Computed values

| compound | symmetry | system | functional | calculated energy gap [eV] |
|---|---|---|---|---|
| AcSBr | P4/nmm, no. 129 | uniaxially strained by -2.4% along [001] | r2SCANh | 4.21 |